With optB86b-vdW, we obtain for Sc substituting for Ru in Ru2B3 [P63/mmc] (1 in 16) a DOS near E_F (about ±0.4 eV) of 0.247 states/eV per atom. With PBEsol, we obtain for a germanium atom occupying a carbon lattice site (Ge_{C}) (site 4 of 6) in Ta₄NbV₃C₈ [Pmm2, #25] (site fraction 1/16) a DOS near E_F (about ±0.4 eV) of 0.405 states/eV per atom.